DFT results

Within r²SCAN, WHfS3Se (P3m1) (remark: doubtful: it includes the strain energy of another functional's geometry) is found to have a formation energy from the elements of -1.07 eV per atom.
Within PBE, IrPt (No. 166) is found to have a formation energy from the elements of 0.08 eV per atom.
MnInO3 (No. 160) was studied in PBEsol (remark: not the ground state), where its formation energy from the elements equals -1.67 eV per atom.
Al3InN4 (No. 221) was studied in r²SCAN, where its formation energy from the elements equals -0.78 eV per atom.
A 2D slab of TaPbSe2S2 was studied in PBE (remark: doubtful: it includes the strain energy of another functional's geometry), where its formation energy from the elements equals -0.54 eV per atom.
Within PBE, SnZn4O5 (No. 160) is found to have a formation energy from the elements of -1.29 eV per atom.
CdZn4S4Te (No. 160) was studied in PBEsol, where its formation energy from the elements equals -0.67 eV per atom.
Ni3Ag3Sn2 (Pmm2) was studied in LDA (remark: doubtful: it includes the strain energy of another functional's geometry), where its formation energy from the elements equals 0.12 eV per atom.